With optB88-vdW//rev-vdW-DF2, we obtain for Cu(C₂H₄) adsorbed on Al/Cu-terminated θ-CuAl₂ (101) slab (remark: the same calculation in rev-vdW-DF2 missed its lab check) a formation energy (against Cu(s), CH4(g) and H2(g)) of 1.79 eV.
Calculations on the Mg-Y pair (Mg_Al–Y_Al) in sapphire (Al₂O₃) (charge +1, spin 1, about C1 symmetry, nucleus: Al with 6 O at 1.83 to 2.01 Å, 1.88 Å from the atom with the most spin) with PBEsol on HSE06 geometries (remark: the isotropic part lacks core polarization) yield an isotropic ²⁷Al hyperfine coupling a of -9.04 MHz and an axial ²⁷Al hyperfine coupling b (A∥ = a + 2b) of 0.32 MHz.
With PBEsol ΔSCF on HSE06 geometries, we obtain for a C atom (bonded to 1 C at 1.29 Å and 2 Si at 1.84 to 1.86 Å; bonded to the added C; 0.7 Å into the amorphous SiO2 from the interface) at interstitial C (charge +2; 1.6 Å into the amorphous SiO2 from the interface) in a stack of SiO₂/4H-SiC(11̄00) interface (remark: atoms' shifts narrowly missed their lab check; one small model of the interface; includes a wider rearrangement of the stack; atoms move off their sites; includes this model's interface dipole) a core-level C 1s binding-energy shift (relative to the mean line inside the 4H-SiC without the defect) of 1.48 eV, an initial-state part of the C 1s shift (relative to the mean line inside the 4H-SiC without the defect) of 0.71 eV and a final-state (screening) part of the C 1s shift (relative to the mean line inside the 4H-SiC without the defect) of 0.77 eV.
With rev-vdW-DF2, we obtain for SiHCl₂ on Co/Si-terminated CoSi(100) with preadsorbed acac (2.6 nm⁻²) (1.56 nm² cell, acac: acetylacetonate) a shortest bond from adsorbate Si to surface Co of 2.23 Å, a longest Cl-Si bond length within the adsorbate of 2.15 Å and a Si-H bond length within the adsorbate of 1.49 Å.